First-principles data

InNi₂Zr₂ (Cmmm) | r2SCAN+rVV10 | volume per atom 17.4 Å^3/atom
In₂Se₂S₃ (C2/m) | rev-vdW-DF2 | volume per atom 25.2 Å^3/atom
Cu₄UScSi₄ (Imma) | DFT (PBEsol) | volume per atom 14.8 Å^3/atom
Zn₄Mg₂GeO₈ (I4/mmm) | SCAN+rVV10 | volume per atom 10.0 Å^3/atom